Within GGA-PBEsol, a neutral potassium vacancy (VK) in KCu₂BiCl₆ [R3̄, #148] (40-atom cell) is found to have a total spin moment m_s of the cell of 1 μB and a largest atomic spin magnetic moment of 0.102 μB.

A (100)-oriented surface of Zr₂AgAl₂ [P4/mbm, #127] (13.2 Å film) was studied in GGA-PBEsol (remark: doubtful: the k-mesh, or the interpolation on it, may be too coarse), where its workfunction equals 3.81 eV.

Within HSE, Y₃AlC [Pm3̄m, #221] is found to have a computed HOMO-LUMO gap of 0.000 eV.

Within r2SCAN+rVV10, the (010) surface of La2MnNiO6 [P21/c] (10.8 Å film) is found to have a largest atomic spin magnetic moment of 2.738 μB.